DFT results

Formula	Space group	Method	Remark	Result
Al₃As₃GaSb	R3m	PET-OMat-S (machine-learned potential)	-	elastic tensor component C44 32.24 GPa; frequency of the highest optical mode at Γ in the computed cell 357.7 cm^-1; Poisson's ratio (Hill) 0.247; empirically predicted hardness H_V 5.448 GPa; speed of sound (longitudinal, polycrystalline) 5.121 km s⁻¹; isotropic aggregate V_S 2.967 km s⁻¹
AuGaMgSe₃	Cm	PET-MAD-S 1.6 (machine-learned potential)	-	lowest zone-centre optic mode frequency (negative when imaginary) 24.74 cm^-1
GeO₆PbTe	P312	r²SCAN	-	lowest zone-centre optic mode frequency (negative when imaginary) 77.63 cm^-1; ε_∞ (isotropic average) 4.066; mean long-wavelength refractive index 2.016; Δn (n_e − n_o) -0.017
AuPdZr₂	P4/mmm	GAM	-	N(E) within ~0.2 eV of E_F 1.101 states/eV per atom; Fermi-surface average of v_F 4.657 10⁵ m/s; isotropically averaged Drude plasma energy 6.142 eV; bare in-plane plasma frequency ω_p,ab 6.336 eV; intraband plasma energy for polarisation parallel to the c axis 5.736 eV; product of resistivity and electron mean free path, averaged over directions 6.895 10⁻¹⁶ Ω m²
PtSe₆SnTi	P3m1	SCAN+rVV10	-	ΔE_f -0.69 eV atom⁻¹
Al₅W	P6₃22	r²SCAN	-	room-temperature resistivity 10.9 micro-ohm cm
Fe₉Si₂Sn	Immm	PBEsol	-	total magnetic moment per atom 1.27 μB/atom
H₂IKS	Pmma	r²SCAN	-	ε(0) 4.4
CuMg₄Sc₄Zn	Cmmm	SCAN+rVV10	-	mean atomic volume 20.8 Å3/atom
Al₂In₂Se₃Sr₂Te₅	P1	r²SCAN	-	electron effective mass m* 0.26 mₑ
Al₃As₅B₂	Imm2	r²SCAN	-	a-axis length 3.726 Å; unit cell dimension b 18.71 Å; cell parameter along the c axis 5.437 Å; crystallographic density D_x 4.182 g cm⁻³; avg. NN distance r_NN 2.213 Å; average nearest-neighbor distance around Al (CN = 4) 2.431 Å
Y2ScAg3	P4/mmm	r²SCAN	-	crystallographic density D_x 6.729 g cm⁻³; avg. NN distance r_NN 3.043 Å; a-axis length 3.554 Å; cell parameter along the c axis 10.67 Å; mean first-shell distance ⟨R⟩ for the Ag site 3.228 Å
MoN2	P63/mmc	PBEsol+DMFT	-	maximum PM-phase persistent d-shell moment 0.063 Bohr magnetons; maximum equal-time d-shell moment 1.666 Bohr magnetons
As₄AuGa₂In	Pmm2	r2SCAN+SOC	-	N(E) within ~0.2 eV of E_F 0.295 states/eV per atom
PdSiZr	Pnma	PET-OMAD-S (machine-learned potential)	-	mean atomic volume 16.1 Å3/atom
niobium hemicarbide	Pnnm	LDA	doubtful: it includes the strain energy of another functional's geometry	energy relative to the P3̄m1 phase -18.67 meV per atom